Computed values

LiTaO3 (Pnma), (010) surface
functional: r2SCAN
ionization potential: 5.5 eV

chalcopyrite ZnGeP2, (110) surface
functional: r2SCAN
ionization potential: 5.5 eV

LiBS2 (I-42d), (110) surface
functional: r2SCAN
ionization potential: 6.0 eV

Ag2ZnIn2S5 (I-42d), (110) surface
functional: r2SCAN
ionization potential: 6.1 eV

Tl2TeO3 (P21/c), (001) surface
functional: r2SCAN+rVV10
ionization potential: 5.1 eV

Cu3ScSe3 (R-3), (0001) surface
functional: r2SCAN
ionization potential: 5.5 eV

TiSnO4 (Cmmm), (010) surface
functional: r2SCAN+rVV10
ionization potential: 7.5 eV

ZnIn2GeN4 (Pmn21), (110) surface
functional: r2SCAN
ionization potential: 5.4 eV

InBr (Cmcm), (010) surface
functional: r2SCAN+rVV10
ionization potential: 4.4 eV

Y2N (R-3m), (0001) surface
functional: r2SCAN+rVV10
ionization potential: 3.9 eV

YBO3 (Cmcm), (110) surface
functional: r2SCAN
ionization potential: 6.4 eV

NaLaPdO3 (C2/m), (001) surface
functional: r2SCAN
ionization potential: 3.7 eV